| compound | space group | system | theory | remark | result |
|---|---|---|---|---|---|
| O vacancy with added N near the interface of orthorhombic Hf0.5Zr0.5O2(100) on amorphous SiO2 | - | at a depth of 0.3 Å in orthorhombic Hf₀.₅Zr₀.₅O₂, measured from interface 1 | hybrid DFT (HSE06) | one site in one model; not checked against measurements | binding energy (positive if bound) relative to a free N atom (charge 0 before and after) 5.10 eV; binding energy (positive if bound) relative to a free N atom (charge -1 before and after) 7.99 eV; binding energy (positive if bound) relative to a free N atom (Fermi level at mid-gap of orthorhombic Hf0.5Zr0.5O2) 3.61 eV; binding energy (positive if bound) relative to a free N atom (Fermi level at the CBM of orthorhombic Hf0.5Zr0.5O2) 7.47 eV |
| the fifth transition state in the aqueous cleavage of the Si-N bond of Si(NH2)2F-NHSiH3 (a cluster model of silicon nitride) by H3PO4 | - | 4 further explicit waters, etchant at 1 mol/L, associative path; at this point: 2 H transfers | B3LYP-D4/C-PCM | - | Si-N distance (bond to the leaving group) 1.869 Å; magnitude of the imaginary frequency 1109 cm-1 |
| amorphous gallium-zinc oxide (1:5 Ga:Zn) | - | O atom (bonded to 1 Ga and 2 Zn; 3.40 Å from the defect) at interstitial H (charge -1; as a hydroxyl; nearest metals Zn at 2.4 Å, Zn at 2.4 Å, Zn at 2.6 Å, Zn at 2.6 Å and Zn at 2.7 Å) | HSE06 on r²SCAN geometries | such values missed their lab check; a learned potential made the glass; metals trap two of the electrons, and in HSE06 such forms are almost never as stable as charge +1; includes a lasting rearrangement of the glass | quadrupole coupling C_Q of ¹⁷O -4.93 MHz |
| gas-phase conversion of InCl₃ to In(CH₃O)Cl₂ via protonolysis by CH₃OH with release of HCl | - | - | collision-limit rate theory on ωB97M-V//ωB97X-D3(BJ) | this method missed its lab check on rates; no saddle was found, and the real rate may be far lower | log10 of an upper bound on the reaction probability per collision (100 °C, high-pressure limit) -11.1; log10 of an upper bound on the reaction probability per collision (200 °C, high-pressure limit) -8.8; log10 of an upper bound on the reaction probability per collision (300 °C, high-pressure limit) -7.3; log10 of an upper bound on the reaction probability per collision (400 °C, high-pressure limit) -6.2 |
| BN | F-43m | interstitial F, charge +1, no free-carrier scattering, 1e20 defects/cm³ | r²SCAN + T-matrix and Boltzmann transport | this method missed its lab check on dopants that give free carriers; the defect's scattering is probably a little low | lattice thermal conductivity at 200 K 781 W/(m K); lattice thermal conductivity at 400 K 361 W/(m K); lattice thermal conductivity at 600 K 285 W/(m K) |
| bare W(110) surface | - | reaction H2 → H* + H*, 1.13 nm² supercell, gas pressure 10 Pa | transition-state theory on rev-vdW-DF2//r²SCAN+rVV10 | r2SCAN+rVV10 missed its lab check on barriers; assumes that the H is carried off; the adsorbed molecule has a nearly broken bond | log10 of the net rate per site in s⁻¹, ignoring competing reactions (150 °C) 5.3; log10 of the net rate per site in s⁻¹, ignoring competing reactions (250 °C) 5.2; log10 of the net rate per site in s⁻¹, ignoring competing reactions (350 °C) 5.1; log10 of the net rate per site in s⁻¹, ignoring competing reactions (450 °C) 5.1 |
| pristine Rh(111) | - | C atom (in C2H5Ga; bonded to 2 H, C and Ga) of reacted GaEt3 (split into C2H5Ga (on Rh) and 2 × C2H5 (on Rh)), surface coverage 1.01 nm⁻² | RPBE ΔSCF on r²SCAN+rVV10 geometries | not checked against measurements; other products may be lower | core-level C 1s binding-energy shift (relative to C bonded to 2 H, C and Ga in gaseous GaEt3, after adding the adsorbate-free surface's work function) -0.51 eV |
| sapphire (Al₂O₃) | - | aluminum-site phosphorus, spin state with total moment 1 μB for defect charge -3 and 0 μB for defect charge -4 | DFT (r2SCAN) | one charge is never the lowest (negative U); an unsure charge correction; such barriers missed their lab check, and real ones can be far lower | classical capture barrier from the configuration-coordinate curves (electron capture at charge -3) 0.19 eV; Marcus capture barrier (electron capture at charge -3) 0.16 eV |
| adlayer of MoCp on Mo(321) | - | A = 1.67 nm² | rev-vdW-DF2 | - | work function (0.6 per nm²) 4.23 eV; mean Bader charge per adsorbate (0.6 per nm²) -0.04 e; work function (1.2 per nm²) 3.95 eV; mean Bader charge per adsorbate (1.2 per nm²) -0.15 e; work function (1.8 per nm²) 3.86 eV; mean Bader charge per adsorbate (1.8 per nm²) -0.14 e |
| As-doped 4H-SiC (P6₃mc, 1.0×10²¹ cm⁻³, 2.08% of C sites substituted) | - | neutral dopants periodically arranged on hexagonal sites (4 Si neighbors, symmetry 3m), undoped lattice constants from r2SCAN, SOC omitted | TASK on r²SCAN geometries | the same calculation in HSE06 missed its lab check; another form is close in energy, and other methods may prefer it | computed change in the band gap (undoped host with as many electrons in jellium) -0.026 eV; optical effective mass (undoped host with as many electrons in jellium) 0.417 m_e; unscreened plasma energy (undoped host with as many electrons in jellium) 1.83 eV |
| Σ29 (520)[001] symmetric tilt grain boundary in diamond-cubic Ge | - | - | hybrid DFT (HSE06) | not checked against measurements; may depend on the cell's size | work of separation 1.91 J/m² |
| α-cristobalite SiO2(101) with 4.9 single silanols per nm² | - | F atom (bonded to Al) of intact adsorbed AlF3, coverage 0.61 per nm² | PBEsol ΔSCF on r²SCAN+rVV10 geometries | not checked against measurements | core-level F 1s binding-energy shift (relative to F bonded to Al in gaseous AlF3) -2.05 eV |
| Sc(CH₃C(O)CHC(CH₂)O)* → Sc* + CH₃C(O)CHC(CH₂)O* on Al₃Sc(111) (mixed Al/Sc termination) | - | - | harmonic transition-state theory on RPBE//rev-vdW-DF2 | the saddle has no imaginary mode on a rigid slab; DFT didn't follow the whole path | log10 of the forward rate constant in s⁻¹ (200 °C) -11.0; log10 of the forward rate constant in s⁻¹ (300 °C) -6.9; log10 of the forward rate constant in s⁻¹ (400 °C) -4.1; log10 of the backward rate constant in s⁻¹ (300 °C, per site at unit coverages) 7.3 |
| bcc Mo(110) / 29 O atoms per nm² / hcp Ru(0001) junction | - | stacking from bottom to top, 14:15 coincidence cell, strain ≤ 1.4%, close-packed rows rotated by 11° from one crystal to the next | PBEsol + Landauer transport | the same calculation in r2SCAN missed its lab check on sharp joins of pure metals; an idealized interface; its magnetic state is unsure; a lower structure may exist | specific resistance of one spin channel alone (spin up) 15.2 fΩ m²; specific resistance of one spin channel alone (spin down) 14.5 fΩ m² |
| gas-phase ion-pair formation e⁻ + TeH(iPr) → Te(iPr)⁺ + H⁻ + e⁻ | - | - | B2GP-PLYP-D3(BJ)//ωB97X-D3(BJ) | not checked against measurements | thermochemical threshold energy at 0 K 10.15 eV |
| gas-phase dissociation B(OMe)⁺ → B + OCH3⁺ (rearranged) | - | - | ωB97M-V//ωB97X-D3(BJ) | not checked against measurements | dissociation energy at 0 K 4.43 eV |
| low-density a-InGaZnO₄ (ρ = 5.24 g/cm³) | - | Ga atom (bonded to 4 O at 1.80 to 1.92 Å), melt-quench model no. 6, without defects | HSE06 on r²SCAN geometries | such values missed their lab check; a learned potential made the glass | quadrupole coupling C_Q of ⁷¹Ga 28.0 MHz |
| monoclinic (P21/c) Hf0.5Zr0.5O2 with Ge on 6.25% of the cation sites and Ti on 6.25% of the cation sites | - | stress-free, one quasi-random Hf14Zr14Ge2Ti2O64 cell | DFT (LDA) | not checked against measurements | mean optical permittivity 5.27 |
| Au | Fm-3m | Al on Au's site at the top of the slip by 1/6[11-2] on (111) | DFT (r2SCAN) | not checked against measurements | segregation energy (on the site nearest the fault plane, negative if bound) -0.021 eV; change in the fault energy per 1% of sites (estimated for a dilute random solution) -2.5 mJ/m² |
| polar orthorhombic (Pca21) ZrO2 with Cr on 12.5% of the cation sites and compensating vacancies on 3.12% of the O sites | - | stress-free, one quasi-random Zr28Cr4O62 cell | r²SCAN+rVV10 | not checked against measurements | lattice constant a 5.237 Å; lattice constant b 5.031 Å; lattice constant c 5.077 Å |
| gas-phase dissociative ionization e⁻ + ZnHEt → ZnEt + H⁺ + 2 e⁻ | - | - | B2GP-PLYP-D3(BJ)//ωB97X-D3(BJ) | not checked against measurements | thermochemical threshold energy at 0 K 16.78 eV |
| adatom of Cl on free-standing puckered monolayer GeS | - | - | r²SCAN+rVV10 | one charge is never the lowest in HSE06 (negative U); such values missed their lab check | transition level above valence band (+1/0) 0.72 eV; transition level below conduction band (+1/0) 1.26 eV; transition level relative to the vacuum level (+1/0) -4.62 eV; transition level above valence band (0/-1) 0.80 eV; transition level below conduction band (0/-1) 1.18 eV; transition level relative to the vacuum level (0/-1) -4.53 eV |
| a-Si₃N₄ with an areal density of 4.3 per nm² for NH₂ and 4.3 per nm² for NH | - | reaction ZrCp(NMe2)3 → ZrC11H23N3* (in which the surface's N-Si bond parts; ZrCp(NMe2)3 = (cyclopentadienyl)tris(dimethylamido)zirconium), 1.16 nm² supercell, gas pressure 10 Pa | transition-state theory on rev-vdW-DF2//r²SCAN+rVV10 | this method missed its lab check on sticking probabilities; its edge-sharing tetrahedra may be unusually reactive; one patch of a glass that a learned potential made; other bonds change too; the slab has a lower form; with estimated vibrations | log10 of the net rate per site in s⁻¹, ignoring competing reactions (150 °C) -12.8; log10 of the net rate per site in s⁻¹, ignoring competing reactions (250 °C) -11.2; log10 of the net rate per site in s⁻¹, ignoring competing reactions (350 °C) -10.1; log10 of the net rate per site in s⁻¹, ignoring competing reactions (450 °C) -9.3 |
| interstitial hydrogen in an a-HfO₂ stack contacted on both sides by TiN(111) electrodes, with an O excess of 5.2 nm⁻² | - | 8.9 Å from the outermost electrode plane at interface 1, in a-HfO₂, 8.6×10¹³ cm⁻² | LAK | one site in one model; the defect moves or rebonds away from this site | charge state at the electrode's Fermi level 0.00 e; number of Bader electrons that the electrode gains from the defect 0.06; Bader charge of the H atom -0.62 e |